{"formula": "P-3m1 Tm2O2S(0001) covered by Pm-3n Nb3Sn(111)", "xc": "r2SCAN+rVV10", "remark": "this method failed a lab check: work of separation", "interfacial work of separation [J m⁻²]": 1.82}
{"formula": "Fm-3m MgS(100) covered by P-6m2 NbN(10-10)", "xc": "r2SCAN+rVV10", "shortest interatomic distance across the interface [Å]": 2.68, "interface dipole Δ [eV]": 0.287}
{"formula": "Pm-3m VIr3(100) on Fm-3m Cu(100)", "xc": "r2SCAN+rVV10", "interfacial work of separation [J m⁻²]": 4.19, "shortest interatomic distance across the interface [Å]": 2.39, "work function difference (VIr3 minus Cu) [eV]": 0.727}
{"formula": "Pm-3m Ni3Ge(111)/P6_3/mmc MoSe2(0001) stack", "xc": "r2SCAN+rVV10 with HSE06 band edges", "remark": "this method failed a lab check: a barrier's change between two metals on one substrate", "n-SBH [eV]": 0.541, "p-SBH [eV]": 0.860}
{"formula": "R-3m AgScO2(0001) on top of Fdd2 PtF4(100), fit 2", "xc": "r2SCAN+rVV10 with HSE06 band edges", "Ev(AgScO2) - Ev(PtF4) [eV]": 1.39, "Ec(AgScO2) - Ec(PtF4) [eV]": 1.61}
{"formula": "Fd-3m Si(110) on F-43m ZnS(110)", "xc": "r2SCAN+rVV10", "interfacial work of separation [J m⁻²]": 2.12, "shortest interatomic distance across the interface [Å]": 2.24, "interface dipole Δ [eV]": 0.331}
{"formula": "SrMg5Sb4", "sg": "P-3m1", "case": "partner: Mg(0001), face: (0 0 1)", "xc": "a learned potential, on a structure that it relaxed and DFT didn't", "MLIP work of adhesion Wad with Mg(0001) (MLIP-relaxed structure, no DFT relaxation) [J m⁻²]": 0.62}
{"formula": "C2/m TaAs2(10-1) covered by I4_1/amd Sn(101)", "xc": "r2SCAN+rVV10", "interfacial work of separation [J m⁻²]": 1.05, "shortest interatomic distance across the interface [Å]": 2.70, "work function difference (Sn minus TaAs2) [eV]": -0.978}
{"formula": "Zn(0001) on ZnO(10−10) (wurtzite structure)", "xc": "r2SCAN+rVV10", "remark": "this method failed a lab check: a work of adhesion's change between two substrates", "interfacial work of separation [J m⁻²]": 1.13, "work of adhesion Wad (at most 2γ_metal) [J m⁻²]": 1.13, "Young contact angle θY [deg]": 15.3}
{"formula": "Fm-3m Cu(100) covered by P4/mmm NbRu(101), fit 4", "xc": "r2SCAN+rVV10", "interfacial work of separation [J m⁻²]": 3.89, "shortest interatomic distance across the interface [Å]": 2.54, "work function difference (NbRu minus Cu) [eV]": -0.132}
{"formula": "monolayer BiOCl on PtTe2", "xc": "r2SCAN+rVV10", "unrelaxed work of adhesion [J m⁻²]": 0.218, "interfacial separation d_int [Å]": 3.41, "WF of the contact [eV]": 4.39, "E_vac(with sheet) − E_vac(without sheet) [eV]": 0.111}
{"formula": "Fm-3m Ag(111) covered by I4_1md NbP(101)", "xc": "r2SCAN+rVV10", "interfacial work of separation [J m⁻²]": 2.05, "shortest interatomic distance across the interface [Å]": 2.40, "work function difference (NbP minus Ag) [eV]": -0.162}
{"formula": "Fd-3m Ge(100) on Pm-3m BaZrO3(100)", "xc": "r2SCAN+rVV10 with HSE06 band edges", "Ev(Ge) - Ev(BaZrO3) [eV]": 3.87, "Ec(Ge) - Ec(BaZrO3) [eV]": -0.143}
{"formula": "P6_3mc InN(11-20) on top of Pm-3m RbMnF3(100)", "xc": "r2SCAN+rVV10 with HSE06 band edges", "Ev(InN) - Ev(RbMnF3) [eV]": 1.03, "Ec(InN) - Ec(RbMnF3) [eV]": -3.77}
{"formula": "Fm-3m HfO2(110) covered by Pm-3m FeNi3(110)", "xc": "r2SCAN+rVV10", "shortest interatomic distance across the interface [Å]": 1.93, "interface dipole Δ [eV]": 1.06}
{"formula": "Ag(111)–spinel-structured MgAl2O4(001) interface", "xc": "r2SCAN+rVV10 with HSE06 band edges", "n-SBH [eV]": 3.30}